* EuGdLuO4 (space group Pmc21): DFT-r2SCAN formation energy from the elements -3.6 eV/atom
* Bi<sub>4</sub>Te<sub>2</sub>O<sub>9</sub>Br<sub>2</sub> (space group P4mm): r2SCAN+rVV10 formation energy from the elements -1.3 eV/atom
* RbH<sub>3</sub>S<sub>2</sub> (space group Cmc2<sub>1</sub>): DFT-HSE06 calculated minimum vertical gap between the valence and conduction bands 4.84 eV
* Na2AgNbO2 (space group P-6m2), ion: Na, by: vacancy: the learned potential PET-MAD (on structures that the potential relaxed and DFT didn't) vacancy-mediated Na migration barrier (MLIP) 0.28 eV
* dichlorine hexoxide ((ClO<sub>2</sub>)ClO<sub>4</sub>) (space group Cc): r2SCAN+D4 total magnetic moment per atom 0.0 Bohr magnetons per atom
* OsO<sub>2</sub>F (space group P2<sub>1</sub>/c): r2SCAN+rVV10 current spin polarization along the optimal direction 0.0 %, maximum altermagnetic spin splitting 0.00 eV, mean altermagnetic band splitting 0.000 eV, energy of the lowest non-altermagnetic order relative to the lowest altermagnetic order -1.4 meV per magnetic atom
* Li<sub>2</sub>ZrAs<sub>2</sub> (space group P-3m1): DFT-r2SCAN density 4.54 g/cm³, E<sub>hull</sub> (compound itself excluded from the hull) -45 meV atom⁻¹, cohesive energy 3.95 eV/atom, DOS at the Fermi level 0.05 per eV per atom
* lanthanum nickel manganite (La<sub>2</sub>NiMnO<sub>6</sub>) (space group Fm-3m): r2SCAN+U volume per atom 11 A^3/atom
* GdScRh<sub>2</sub> (space group P4/mmm): DFT-PBE total magnetic moment per atom 0.0 Bohr magnetons per atom
* ordered Hf<sub>0.5</sub>Ti<sub>1.5</sub>Mo (space group Imm2): DFT-PBE incompressibility 145 GPa
* Ni<sub>3</sub>V<sub>2</sub>O<sub>6</sub> (space group P-1): r2SCAN+U volume per atom 10 A^3/atom
* ordered PBr<sub>0.5</sub>Cl<sub>3.5</sub> (space group Cm): r2SCAN+D4 formation energy from the elements -0.7 eV/atom
* Fe<sub>5</sub>Al<sub>3</sub>O<sub>12</sub> (space group P1): DFT-r2SCAN volume per atom 10 A^3/atom
* ditungsten trinitride (W<sub>2</sub>N<sub>3</sub>) (space group P-4m2): DFT-r2SCAN volume per atom 10 A^3/atom
* MgTcGe<sub>4</sub> (space group I4/mcm): DFT-r2SCAN incompressibility 91 GPa
* K<sub>10</sub>Na<sub>5</sub>Al<sub>5</sub>H<sub>26</sub> (space group Imm2): DFT-r2SCAN total magnetic moment per atom 0.0 Bohr magnetons per atom
* CoMnS<sub>2</sub> (space group P-3m1): DFT-r2SCAN calculated minimum vertical gap between the valence and conduction bands 0.08 eV
* AgBS<sub>2</sub> (space group I-42d): DFT-PBE volume per atom 16 A^3/atom
* Li<sub>2</sub>Ba<sub>2</sub>Cd<sub>15</sub> (space group R-3m): DFT-r2SCAN volume per atom 24 A^3/atom
* Ag<sub>2</sub>CuMnO<sub>4</sub> (space group P2/m): DFT-PBE largest atomic magnetic moment 2.39 μB, magnetization 0.00 T, energy by which FM order is favored over the best competing order -1 meV per magnetic atom
* MoNiSi (space group Cmcm): DFT-r2SCAN total magnetic moment per atom 0.0 Bohr magnetons per atom
* RbPuO<sub>4</sub> (space group Pmmm): DFT-r2SCAN largest atomic magnetic moment 1.08 μB, magnetization 0.00 T, magnitude of the spin polarization at the Fermi level 38 %
* Na<sub>2</sub>PdO<sub>2</sub> (space group Immm): DFT-r2SCAN volume per atom 13 A^3/atom
* vanadium(II) bromide (VBr<sub>2</sub>) (space group P-3m1): HSE06+D3 formation energy from the elements -1.4 eV/atom; vs measured: formation enthalpy = -87.3 kcal/mol (298 K)